| Crystal | Symmetry | System | Method | Remark | Result |
|---|---|---|---|---|---|
| AgSbTe2 | I41/amd | Ge substituting for Sb, 1 in 8 | DFT-r2SCAN | - | substitution energy E_sub 0.15 eV |
| Rb2MgCl2I2 | I4/mmm | (100) surface, 10.2 Å film | HISS+SOC | - | ionization potential 6.23 eV |
| Ba2InTe4 | No. 11 | Y-for-Ba substitution (11-fold site), on 1 of 8 sublattice sites | PET-OMat-S (machine-learned potential) | - | substitution energy E_sub 0.68 eV |
| MgH4O2At2 | No. 12 | S-for-O substitution, on 1 of 8 sublattice sites | DFT-HSE06 | - | calculated width of the largest electronic gap close to EF 3.523 eV; calculated gap between the highest occupied and lowest unoccupied levels 3.523 eV |
| MgCdZn3Te5 | No. 8 | (010) slab, 4.4 Å thick film | WC | - | ionization potential 5.57 eV |
| Pd4Ga3Ge | R3 | neutral B interstitial, 32-atom cell | r2SCAN+SOC | - | D(E) averaged from about 0.4 eV below to about 0.4 eV above EF 0.281 states/eV per atom |
| W5Cr3N8 | No. 156 | Ti-for-Cr substitution (site 1 of 3), 8.33% Ti substitution | DFT-PBEsol | - | D(E) averaged from about 0.4 eV below to about 0.4 eV above EF 0.525 states/eV per atom; spin polarization near EF 19.92 %; total magnetic moment per cell 20.12 Bohr magnetons; highest spin magnetic moment among all atomic sites 1.520 Bohr magnetons |
| Sr2MgBi2 | Cmc21 | - | DFT-PBEsol | - | atomic volume 34.6 Å^3/atom |
| ScGe2 | No. 63 | (001) slab, 5.7 Å thick film | DFT-r2SCAN | - | workfunction 3.93 eV |
| Li6NCl3 | No. 164 | (11-20) slab, 5.4 Å thick film | HSE12 | - | calculated band-gap energy 2.85 eV |
| Sc3InN2 | No. 194 | - | DFT-r2SCAN | - | E_form -1.66 eV atom⁻¹ |
| Ta6Nb6PdPt3 | No. 146 | - | MACE-MPA-0 (machine-learned potential) | - | Voigt–Reuss–Hill shear modulus 84.44 GPa; Hill-averaged Young's modulus 224.6 GPa; Γ-point frequency of the computational cell's topmost phonon branch 174.0 1/cm; mixing energy relative to Ta3Nb3Pt2 and Ta3Nb3Pd2 in the R32 structure -0.820 meV atom⁻¹; ν_VRH 0.330; isotropic aggregate VP 4.877 km/s |
| Zr2Cu2GeSiP2 | No. 115 | neutral P-on-Cu antisite defect (site 2 of 2), 32 atoms per supercell, pure elements as reference | DFT (LDA) | doubtful: it includes the strain energy of another functional's geometry | E_form 2.56 eV |
| AlB4P3As2 | No. 160 | neutral Al-on-B antisite defect (site 4 of 4), 70 atoms/cell | r2SCAN+D4 | - | calculated width of the largest electronic gap close to EF 0.566 eV; calculated gap between the highest occupied and lowest unoccupied levels 0.566 eV |
| RuIr3 | No. 194 | (0001) slab, 10.9 Å thick film | DFT-PBEsol | - | workfunction 5.59 eV |
| Hf3GeO8 | No. 121 | Si-for-Ge substitution, on 1 of 4 sublattice sites | DFT-HSE06 | - | substitution energy E_sub -3.10 eV |